Relaxed structures from a DFT study of interstitial O near the interface of Al2O3 on cation-terminated In0.5Ga0.5As(001)

They can include metastable forms and reference structures, such as a clean host or a free molecule. Learned potentials proposed many of the starting structures, and made any amorphous part.

A periodic cell (Al58As48Ga28H2In28O99), relaxed in r2SCAN:
263
Lattice="11.849 0 0 0 11.7451 0 0.4268 0.5867 31.418" pbc="T T T"
In 6.57 5.708 0.04
In 0.549 0.075 0.151
O 7.784 10.504 0.182
Ga 2.696 3.332 0.274
In 11.232 6.483 0.323
In 5.926 11.537 0.502
O 8.491 1.728 0.568
Ga 2.851 9.023 0.889
Ga 8.93 9.235 0.908
As 4.376 4.819 1.506
As 9.992 4.614 1.639
As 1.437 7.366 1.817
As 7.341 1.484 1.89
As 1.67 1.717 1.868
As 7.526 7.463 1.856
As 10.509 10.778 1.885
As 4.282 10.47 2.124
In 11.764 3.287 3.044
In 5.892 3.376 3.106
Ga 3.029 6.069 3.218
Ga 8.968 6.072 3.295
In 0.059 9.094 3.304
Ga 2.959 0.35 3.437
Ga 8.968 0.254 3.355
In 5.966 8.908 3.388
As 1.643 4.572 4.631
As 4.469 1.798 4.715
As 10.291 1.821 4.716
As 7.533 4.654 4.733
As 10.304 7.592 4.743
As 7.608 10.455 4.745
As 4.283 7.535 4.791
As 1.645 10.529 4.814
In 0.102 6.099 6.128
In 6.016 0.244 6.169
In 11.86 0.306 6.178
Ga 3.019 3.19 6.162
Ga 8.907 3.201 6.194
In 5.962 6.107 6.217
Ga 8.957 9.03 6.228
Ga 2.998 9.067 6.251
As 1.659 1.733 7.644
As 10.313 4.668 7.625
As 7.583 1.716 7.673
As 4.359 4.642 7.666
As 1.637 7.58 7.671
As 7.566 7.592 7.677
As 4.4 10.544 7.657
As 10.299 10.544 7.655
Ga 3.023 0.267 9.101
Ga 8.953 0.253 9.127
In 5.98 3.194 9.123
In 11.903 3.2 9.107
Ga 3.019 6.123 9.11
Ga 8.964 6.13 9.096
In 5.979 9.076 9.138
In 11.885 9.066 9.114
As 4.383 1.728 10.583
As 10.328 1.715 10.592
As 1.639 4.693 10.576
As 7.6 4.681 10.569
As 4.396 7.564 10.585
As 10.316 7.576 10.592
As 1.642 10.545 10.558
As 7.593 10.532 10.595
In 6.033 0.305 12.039
Ga 3.013 3.228 11.998
Ga 8.976 3.227 12.017
Ga 2.988 9.038 11.972
Ga 8.944 9.036 12.035
In 11.923 0.251 12.078
In 6.034 6.142 12.079
In 11.924 6.142 12.095
As 4.38 10.503 13.357
As 1.642 1.822 13.485
As 7.618 1.815 13.496
As 4.4 4.653 13.488
As 10.3 10.483 13.499
As 10.346 4.64 13.554
As 1.655 7.646 13.555
As 7.642 7.585 13.584
Ga 3.066 0.28 14.734
Ga 8.986 0.3 14.881
Ga 3.048 6.127 14.926
In 5.979 9.145 14.886
In 5.96 3.2 15.007
In 11.926 3.223 15.106
Ga 9.011 6.068 15.062
In 11.797 8.995 15.06
As 1.604 10.709 16.188
As 4.491 1.472 16.325
As 7.456 10.774 16.291
As 4.498 7.568 16.369
As 10.361 1.588 16.493
As 7.64 4.545 16.523
As 1.772 4.716 16.482
As 10.377 7.441 16.677
Ga 2.912 9.075 17.381
Ga 8.763 9.128 17.472
Ga 3.084 2.925 17.619
In 6.424 6.46 17.771
In 0.44 0.503 17.987
Ga 8.88 2.839 17.994
O 1.544 8.02 18.128
In 6.098 0.413 18.256
In 0.504 6.208 18.28
O 7.387 8.179 18.371
O 1.633 2.137 18.575
O 7.852 1.521 18.924
O 4.363 3.35 18.928
H 9.654 3.717 19.015
O 2.832 10.056 19.06
O 8.758 10.192 19.094
O 3.39 6.039 19.484
O 4.368 0.73 19.599
Al 1.377 9.014 19.555
O 0.747 4.643 19.749
Al 7.237 9.32 19.73
O 5.745 10.271 19.654
Al 4.606 4.861 19.764
O 6.097 5.852 19.771
O 11.525 9.365 19.793
O 11.679 11.788 19.924
Al 1.18 2.978 20.056
Al 10.209 10.667 20.088
Al 4.064 10.814 20.118
O 11.83 6.991 20.446
Al 4.415 2.274 20.566
Al 8.039 1.512 20.74
O 11.503 2.526 20.828
O 6.311 2.248 20.911
O 2.302 8.352 20.914
Al 3.129 6.841 20.963
O 9.602 0.526 21.095
O 2.635 2.95 21.066
Al 0.494 5.544 21.224
O 7.229 8.242 21.173
Al 6.233 6.743 21.329
Al 11.044 8.374 21.3
O 4.78 4.059 21.36
O 9.632 9.572 21.377
O 8.604 3.131 21.502
Al 11.464 0.853 21.581
O 3.228 10.657 21.772
Al 10.333 3.318 21.941
Al 6.76 3.729 21.911
O 7.384 11.98 21.94
O 2.159 5.693 21.971
O 4.584 6.951 21.951
O 4.349 1.24 22.18
O 10.994 4.947 22.213
O 6.959 5.481 22.347
O 1.284 0.952 22.364
Al 3.114 4.107 22.401
O 9.934 7.429 22.436
Al 2.199 9.283 22.432
Al 8.537 8.594 22.459
O 0.379 9.093 22.482
Al 6.028 1.14 22.631
Al 9.02 11.548 22.798
Al 2.913 12.135 22.803
O 10.902 11.488 23
O 11.034 2.394 23.28
O 6.577 2.745 23.378
Al 10.302 6.07 23.459
O 1.648 3.771 23.563
O 2.937 8.141 23.591
O 8.6 10.008 23.634
Al 1.056 2.098 23.746
O 4.194 4.769 23.682
Al 3.851 6.588 23.768
O 7.66 7.734 23.808
Al 11.85 10.263 23.775
O 8.879 1.193 23.991
Al 7.256 6.05 24.037
O 1.831 10.359 24.042
O 8.974 5.224 24.221
O 6.216 0.519 24.414
O 2.846 1.285 24.356
O 11.777 6.4 24.41
Al 7.378 1.83 24.64
Al 1.22 5.152 24.655
O 5.36 6.858 24.652
Al 10.353 1.718 24.92
Al 2.443 8.997 25.059
Al 8.226 8.984 25.055
O 12.134 1.444 25.185
Al 5.075 4.618 25.207
O 6.825 4.805 25.227
O 2.643 6.013 25.178
O 11.061 9.594 25.194
O 6.409 9.591 25.363
O 9.519 7.622 25.53
Al 8.578 4.202 25.68
Al 11.444 7.801 25.678
O 10.275 3.393 25.823
Al 5.448 8.198 25.823
Al 3.777 1.44 25.86
O 4.685 3.013 25.946
Al 6.174 11.259 25.883
O 7.893 2.578 26.115
O 1.094 4.321 26.229
O 1.281 8.358 26.192
O 3.775 8.75 26.174
O 9.797 0.551 26.341
O 8.624 9.759 26.644
O 4.66 11.806 26.565
Al 0.855 1.016 26.749
Al 10.329 10.524 26.652
O 4.505 5.383 26.817
Al 2.631 5.131 26.959
O 11.168 6.603 27.038
Al 9.409 6.734 27.039
O 12.164 11.165 27.017
O 2.483 1.456 27.1
Al 11.532 3.661 27.057
O 6.566 7.519 27.054
O 8.693 5.146 27.193
O 7.036 12.093 27.253
Al 8.513 1.367 27.445
Al 2.655 8.1 27.56
Al 4.822 3.68 27.707
O 11.675 2.037 27.784
O 1.942 6.471 27.932
Al 7.647 8.931 28.006
Al 5.548 6.405 28.086
O 10.872 9.442 28.145
O 3.085 3.816 28.162
O 6.146 4.71 28.442
Al 12.137 6.238 28.442
O 8.856 7.537 28.445
O 4.18 7.584 28.415
O 6.056 9.756 28.434
Al 5.468 12.115 28.376
O 4.938 2.113 28.455
Al 0.482 10.309 28.52
Al 7.861 4.479 28.615
O 11.819 4.505 28.636
O 8.555 2.861 28.701
O 2.07 9.505 28.659
Al 3.123 1.929 28.753
O 9.343 12.274 28.942
Al 10.957 1.194 29.181
O 3.77 11.899 29.176
Al 10.007 8.524 29.437
Al 5.224 8.59 29.436
O 8.527 9.663 29.401
O 6.224 7.154 29.727
O 11.454 7.219 29.67
O 11.971 11.598 29.704
Al 3.07 10.473 29.8
Al 8.165 11.281 29.848
O 1.749 2.083 29.886
O 6.571 12.085 29.85
Al 0.719 3.53 29.971
O 11.004 2.596 30.325
O 8.292 4.898 30.301
Ga 9.231 3.265 30.518
O 4.218 9.37 30.618
H 4.127 3.234 30.704
O 1.526 4.633 31.046
O 10.353 8.766 31.185
O 2.176 10.734 31.283

A periodic cell (Al58As48Ga28H2In28O99, charge -1, net moment 1 μB), relaxed in r2SCAN:
263
Lattice="11.849 0 0 0 11.7451 0 0.4268 0.5867 31.418" pbc="T T T"
In 0.471 0.148 0.036
O 7.791 10.525 0.178
Ga 2.707 3.426 0.337
In 11.346 6.568 0.306
O 8.316 1.828 0.494
In 5.944 11.572 0.477
Ga 2.805 9.079 0.862
Ga 8.918 9.243 0.926
As 4.26 4.974 1.569
As 10.178 4.693 1.712
As 1.656 1.692 1.825
As 7.438 7.493 1.79
As 7.298 1.532 1.909
As 1.401 7.462 1.889
As 10.47 10.839 1.878
As 4.267 10.502 2.092
In 5.777 3.426 3.037
In 11.831 3.189 3.135
Ga 2.923 6.07 3.289
Ga 8.791 6.116 3.266
In 11.825 9.172 3.325
Ga 8.911 0.265 3.352
Ga 2.927 0.351 3.418
In 5.938 8.925 3.365
As 4.41 1.829 4.708
As 10.235 1.819 4.744
As 1.558 4.601 4.732
As 7.456 4.637 4.715
As 10.238 7.585 4.712
As 4.234 7.576 4.797
As 7.541 10.487 4.763
As 1.614 10.551 4.832
In 5.958 0.288 6.168
In 11.828 0.318 6.197
Ga 2.979 3.199 6.189
Ga 8.86 3.229 6.199
In 5.912 6.133 6.199
In 11.857 6.138 6.172
Ga 8.898 9.036 6.208
Ga 2.968 9.09 6.267
As 1.62 1.746 7.674
As 7.541 1.737 7.684
As 4.329 4.662 7.676
As 10.247 4.687 7.662
As 1.595 7.601 7.686
As 7.52 7.601 7.681
As 10.256 10.542 7.655
As 4.361 10.576 7.675
Ga 2.987 0.283 9.126
Ga 8.916 0.264 9.123
In 5.949 3.218 9.136
In 11.862 3.221 9.12
Ga 2.982 6.14 9.115
Ga 8.907 6.15 9.122
In 5.944 9.098 9.137
In 11.849 9.086 9.127
As 4.355 1.748 10.6
As 10.293 1.725 10.601
As 1.608 4.708 10.589
As 7.562 4.696 10.601
As 4.365 7.581 10.591
As 10.283 7.592 10.608
As 7.564 10.544 10.604
As 1.609 10.558 10.581
In 6.008 0.32 12.049
Ga 2.986 3.244 12.011
Ga 8.951 3.238 12.032
Ga 2.962 9.05 11.985
Ga 8.918 9.053 12.05
In 11.891 0.269 12.093
In 5.997 6.166 12.097
In 11.895 6.159 12.106
As 4.359 10.514 13.37
As 1.621 1.833 13.499
As 7.6 1.823 13.512
As 4.373 4.667 13.503
As 10.277 10.495 13.518
As 10.327 4.649 13.569
As 7.62 7.598 13.6
As 1.633 7.657 13.57
Ga 3.047 0.29 14.75
Ga 8.972 0.314 14.903
Ga 3.028 6.139 14.943
In 5.964 9.162 14.903
In 5.942 3.213 15.015
In 11.914 3.236 15.121
Ga 8.993 6.079 15.076
In 11.782 9.01 15.078
As 1.59 10.719 16.211
As 4.489 1.474 16.329
As 7.451 10.778 16.313
As 4.487 7.577 16.381
As 10.362 1.595 16.508
As 7.623 4.555 16.534
As 1.76 4.725 16.5
As 10.369 7.445 16.691
Ga 2.901 9.078 17.395
Ga 8.765 9.134 17.495
Ga 3.084 2.928 17.622
In 6.415 6.473 17.789
In 0.433 0.506 18.024
Ga 8.88 2.85 18
O 1.539 8.019 18.146
In 6.102 0.415 18.274
In 0.495 6.211 18.31
O 7.385 8.187 18.387
O 1.641 2.139 18.58
O 7.876 1.51 18.918
O 4.366 3.347 18.929
H 9.647 3.745 19.01
O 2.837 10.044 19.077
O 8.777 10.186 19.118
O 3.414 6.04 19.499
O 4.361 0.719 19.587
Al 1.386 9.004 19.582
O 5.754 10.268 19.672
O 0.775 4.644 19.762
Al 4.62 4.852 19.774
O 6.11 5.845 19.782
Al 7.249 9.322 19.757
O 11.535 9.353 19.824
O 11.705 11.777 19.958
Al 1.194 2.974 20.066
Al 10.231 10.663 20.121
Al 4.072 10.804 20.132
O 11.838 6.977 20.465
Al 4.418 2.261 20.566
Al 8.06 1.488 20.737
O 11.506 2.52 20.799
O 6.321 2.218 20.885
O 2.312 8.333 20.934
Al 3.152 6.83 20.986
O 9.622 0.509 21.104
O 2.648 2.946 21.076
Al 0.517 5.532 21.247
O 7.246 8.228 21.186
Al 6.251 6.73 21.348
Al 11.056 8.362 21.329
O 4.802 4.037 21.361
O 9.639 9.563 21.405
O 8.617 3.111 21.488
Al 11.473 0.87 21.635
O 3.246 10.627 21.785
Al 10.347 3.304 21.932
Al 6.762 3.701 21.898
O 7.393 11.932 21.901
O 2.182 5.678 21.984
O 4.606 6.945 21.973
O 4.357 1.205 22.156
O 11.018 4.924 22.225
O 6.978 5.451 22.34
O 1.31 0.935 22.37
Al 3.129 4.092 22.425
O 9.952 7.408 22.454
Al 8.548 8.567 22.485
O 0.394 9.067 22.512
Al 2.212 9.259 22.457
Al 6.037 1.095 22.597
Al 9.032 11.498 22.793
Al 2.928 12.109 22.81
O 10.916 11.448 23.015
O 11.07 2.312 23.219
O 6.575 2.701 23.343
Al 10.338 6.051 23.483
O 1.664 3.756 23.587
O 2.942 8.113 23.619
O 4.221 4.757 23.685
O 8.601 9.974 23.658
Al 1.111 2.066 23.778
Al 3.867 6.569 23.801
O 7.661 7.694 23.813
Al 11.866 10.241 23.81
O 8.891 1.173 23.935
Al 7.321 5.998 24.028
O 1.855 10.35 24.049
O 9.004 5.178 24.192
O 2.864 1.298 24.341
O 6.226 0.463 24.357
O 11.822 6.369 24.423
Al 7.384 1.782 24.591
Al 1.254 5.118 24.715
O 5.349 6.817 24.717
Al 10.377 1.67 24.881
Al 8.23 8.941 25.084
Al 2.468 8.998 25.084
O 12.156 1.424 25.202
Al 5.103 4.644 25.233
O 6.862 4.778 25.217
O 2.7 5.955 25.237
O 11.081 9.562 25.224
O 6.409 9.543 25.372
O 9.541 7.565 25.514
O 10.317 3.358 25.732
Al 8.613 4.14 25.659
Al 11.473 7.779 25.689
Al 6.136 11.222 25.833
Al 3.764 1.457 25.868
O 4.703 3.016 25.946
Al 5.453 8.161 25.891
O 7.898 2.523 26.05
O 1.309 8.325 26.191
O 3.789 8.766 26.201
O 1.112 4.3 26.281
O 9.812 12.232 26.256
O 4.628 11.786 26.513
O 8.644 9.7 26.674
Al 10.344 10.499 26.697
Al 0.809 1.038 26.818
O 4.606 5.352 26.895
Al 2.687 5.107 27.021
O 11.203 6.602 27.048
Al 9.438 6.678 27.036
O 12.159 11.166 27.048
O 2.465 1.479 27.101
Al 11.488 3.671 27.063
O 6.634 7.475 27.061
O 8.812 5.057 27.174
O 7.006 12.044 27.184
Al 8.529 1.256 27.347
Al 2.66 8.102 27.588
Al 4.941 3.649 27.727
O 11.631 2.074 27.824
O 1.971 6.461 27.964
Al 7.66 8.857 28.027
Al 5.683 6.326 28.124
O 3.181 3.803 28.195
O 10.861 9.469 28.223
Al 5.471 12.059 28.345
O 4.98 2.064 28.44
O 8.977 2.668 28.447
O 6.379 4.587 28.429
O 8.904 7.491 28.437
O 4.219 7.551 28.386
O 6.057 9.707 28.429
Al 12.161 6.233 28.456
Al 8.15 4.214 28.634
O 11.848 4.51 28.644
Al 0.408 10.431 28.622
Al 3.161 1.93 28.738
O 2.005 9.525 28.672
O 9.273 12.067 28.834
O 3.772 11.873 29.135
Al 10.59 1.477 29.188
Al 5.224 8.542 29.447
Al 10.003 8.492 29.468
O 8.463 9.537 29.49
O 6.238 7.104 29.729
O 11.472 7.21 29.686
O 11.785 11.802 29.694
Al 3.059 10.461 29.769
Al 8.127 11.19 29.833
O 6.544 12.015 29.832
O 1.827 2.12 29.895
Al 0.78 3.548 29.963
O 8.639 4.844 30.21
O 11.066 2.713 30.49
O 4.182 9.345 30.605
H 4.169 3.314 30.802
O 1.543 4.685 31.044
O 10.38 8.77 31.218
O 2.121 10.767 31.224
Ga 9.717 3.825 31.333
In 7.069 6.088 31.384

A periodic cell (Al58As48Ga28H2In28O99, charge -1, net moment 1 μB), relaxed in r2SCAN:
263
Lattice="11.849 0 0 0 11.7451 0 0.4268 0.5867 31.418" pbc="T T T"
O 8.005 10.45 0.03
Ga 9.085 3.122 0.137
In 0.26 11.694 0.228
In 11.818 6.019 0.271
Ga 9.444 9.295 0.362
In 6.244 11.651 0.469
Ga 2.889 9.111 0.833
As 7.656 1.731 1.664
As 1.6 1.589 1.808
As 10.203 4.62 1.756
As 4.859 5.124 1.764
As 6.762 6.673 1.851
As 1.656 7.317 1.852
As 4.453 10.535 1.977
As 10.536 10.574 2.022
Ga 8.968 0.258 3.24
In 11.859 3.131 3.197
In 5.985 3.226 3.165
Ga 3.023 0.264 3.342
Ga 8.688 5.892 3.261
In 5.997 8.837 3.256
Ga 3.209 6.006 3.356
In 0.121 8.867 3.354
As 10.186 7.427 4.627
As 7.61 10.421 4.615
As 4.434 1.724 4.692
As 10.312 1.684 4.749
As 1.678 4.561 4.668
As 1.696 10.443 4.751
As 7.563 4.447 4.866
As 4.367 7.573 4.855
In 6.011 0.163 6.108
In 11.889 6.041 6.11
Ga 8.96 8.978 6.13
In 11.917 0.177 6.179
Ga 3.026 3.133 6.173
In 5.993 6.042 6.229
Ga 8.982 3.074 6.288
Ga 3.031 9.051 6.281
As 1.672 1.664 7.637
As 1.619 7.529 7.623
As 7.599 7.555 7.644
As 10.307 10.438 7.614
As 7.577 1.599 7.668
As 4.372 4.58 7.658
As 10.352 4.591 7.67
As 4.427 10.513 7.675
Ga 3.045 0.227 9.117
In 6.004 3.132 9.111
In 11.939 3.121 9.143
Ga 3.013 6.075 9.079
Ga 8.979 6.088 9.094
In 5.997 9.008 9.135
In 11.896 8.999 9.111
Ga 8.967 11.902 9.11
As 7.611 4.636 10.548
As 1.646 10.499 10.542
As 10.323 1.638 10.574
As 4.403 1.69 10.59
As 1.661 4.649 10.576
As 4.385 7.51 10.559
As 10.33 7.523 10.601
As 7.605 10.466 10.596
In 6.05 0.255 12.046
Ga 3.036 3.194 12.008
Ga 8.994 3.183 12
Ga 2.994 8.997 11.961
Ga 8.955 8.985 12.049
In 6.039 6.104 12.056
In 11.939 6.09 12.109
In 11.93 11.947 12.072
As 4.383 10.461 13.355
As 1.645 1.784 13.47
As 7.631 1.784 13.491
As 4.419 4.624 13.487
As 10.312 10.442 13.503
As 10.35 4.59 13.552
As 7.636 7.543 13.577
As 1.663 7.616 13.556
Ga 3.074 11.998 14.73
Ga 3.059 6.096 14.928
In 5.995 9.121 14.891
Ga 8.996 12.011 14.884
In 5.967 3.162 15.011
In 11.946 3.19 15.102
Ga 9.025 6.045 15.056
In 11.801 8.958 15.079
As 1.608 10.688 16.191
As 4.484 1.45 16.332
As 7.455 10.765 16.298
As 4.5 7.551 16.375
As 10.381 1.558 16.49
As 7.644 4.53 16.516
As 1.774 4.698 16.481
As 10.362 7.42 16.695
Ga 2.909 9.056 17.399
Ga 8.767 9.134 17.483
Ga 3.08 2.917 17.611
In 6.438 6.454 17.772
In 0.458 0.483 18.01
Ga 8.908 2.842 17.975
O 1.551 7.996 18.147
In 6.101 0.423 18.272
In 0.473 6.191 18.271
O 7.384 8.181 18.379
O 1.64 2.13 18.59
O 7.884 1.533 18.911
O 4.348 3.356 18.931
H 9.698 3.729 18.977
O 2.813 10.05 19.072
O 8.751 10.196 19.112
O 3.412 6.062 19.501
O 4.344 0.73 19.605
Al 1.366 8.988 19.572
Al 7.226 9.326 19.735
O 5.724 10.257 19.675
O 0.777 4.651 19.762
Al 4.608 4.867 19.765
O 6.108 5.847 19.778
O 11.51 9.352 19.788
O 11.701 11.774 19.951
Al 1.186 2.98 20.065
Al 10.215 10.668 20.096
Al 4.048 10.812 20.126
O 11.851 7.002 20.48
Al 4.399 2.284 20.557
Al 8.059 1.519 20.719
O 11.501 2.526 20.815
O 6.312 2.247 20.876
O 2.314 8.363 20.937
Al 3.148 6.857 20.981
O 9.613 0.526 21.087
O 2.633 2.966 21.09
Al 0.526 5.549 21.235
O 7.237 8.241 21.177
Al 6.239 6.747 21.333
Al 11.044 8.376 21.314
O 4.792 4.065 21.359
O 9.637 9.577 21.394
O 8.615 3.14 21.482
Al 11.468 0.864 21.603
O 3.222 10.67 21.795
Al 10.345 3.32 21.937
Al 6.748 3.737 21.876
O 7.382 11.972 21.888
O 2.184 5.705 21.991
O 4.601 6.977 21.975
O 4.342 1.259 22.164
O 11.024 4.943 22.217
O 6.983 5.483 22.335
O 1.277 0.964 22.386
Al 3.112 4.114 22.436
O 9.94 7.431 22.466
Al 8.535 8.593 22.462
O 0.375 9.111 22.477
Al 2.191 9.296 22.454
Al 6.028 1.148 22.566
Al 9.009 11.538 22.774
Al 2.91 12.169 22.794
O 10.888 11.489 23.01
O 11.063 2.376 23.264
O 6.562 2.754 23.331
Al 10.362 6.064 23.467
O 1.642 3.796 23.613
O 2.908 8.137 23.619
O 8.552 10.008 23.624
O 4.21 4.795 23.685
Al 1.073 2.098 23.806
Al 3.843 6.601 23.778
O 7.657 7.726 23.819
Al 11.829 10.26 23.782
O 8.872 1.222 23.91
Al 7.362 6.02 24.01
O 1.801 10.357 24.067
O 9.018 5.229 24.217
O 6.208 0.511 24.33
O 2.824 1.347 24.337
O 11.77 6.418 24.475
Al 7.37 1.829 24.566
Al 1.219 5.179 24.725
O 5.302 6.859 24.734
Al 10.356 1.706 24.874
Al 2.389 8.992 25.087
Al 8.207 8.978 25.055
Al 5.09 4.718 25.231
O 6.854 4.84 25.219
O 2.685 5.992 25.24
O 11.012 9.608 25.186
O 12.129 1.436 25.252
O 6.344 9.589 25.426
O 10.275 3.392 25.749
Al 8.584 4.181 25.679
O 9.412 7.638 25.726
Al 6.055 11.3 25.795
Al 3.694 1.531 25.867
O 4.67 3.078 25.949
Al 11.357 7.89 25.852
Al 5.358 8.197 25.884
O 7.852 2.556 26.048
O 9.775 0.553 26.222
O 1.241 8.358 26.224
O 3.711 8.807 26.213
O 1.098 4.353 26.297
O 4.565 11.868 26.495
O 8.556 9.873 26.574
Al 10.308 10.536 26.67
Al 0.718 1.042 26.899
O 4.613 5.42 26.902
Al 11.455 3.758 27.033
Al 2.686 5.165 27.003
O 2.387 1.522 27.118
O 11.15 6.562 27.078
O 6.587 7.627 27.12
O 8.751 5.036 27.235
Al 9.384 6.672 27.209
O 11.965 11.219 27.248
O 6.962 12.046 27.175
Al 8.481 1.261 27.304
Al 2.563 8.177 27.622
Al 4.942 3.685 27.722
Al 7.362 9.236 27.756
O 11.616 2.2 27.891
O 10.802 9.21 27.924
O 1.95 6.486 27.971
O 3.192 3.851 28.167
Al 5.632 6.395 28.158
O 5.785 9.941 28.337
O 4.165 7.605 28.384
Al 5.413 12.024 28.367
O 4.968 2.09 28.458
O 8.863 2.604 28.514
O 6.344 4.646 28.464
Al 12.144 6.27 28.466
O 11.706 4.572 28.643
Al 3.141 1.983 28.699
Al 8.086 4.184 28.692
O 1.876 9.562 28.712
O 9.322 11.988 28.741
O 9.072 7.131 28.84
Al 11.962 10.366 28.846
Al 10.52 1.498 29.172
O 8.275 9.463 29.234
O 3.678 11.952 29.158
Al 5.146 8.647 29.397
Al 10.15 8.439 29.5
O 6.186 7.236 29.723
Al 8.143 11.123 29.714
O 11.895 12.096 29.685
O 11.664 7.228 29.815
Al 2.922 10.534 29.761
O 6.592 12.003 29.821
Al 0.5 3.527 29.908
O 1.943 2.432 30.003
O 8.504 4.738 30.348
O 11.04 9.811 30.313
O 10.848 2.709 30.548
O 4.125 9.438 30.546
In 7.98 6.855 30.711
H 4.191 4.013 31.042
O 1.259 4.703 31.023
O 9.551 8.109 31.306
O 2.116 10.792 31.307
Ga 2.758 3.587 31.375
